DFT results

Formula, Symmetry, Functional, D(E) averaged from about 0.2 eV below to about 0.2 eV above EF [states/eV per atom]
AgIr₂Ru₃, "P3m1, No. 156", hybrid DFT (HSE06), 0.758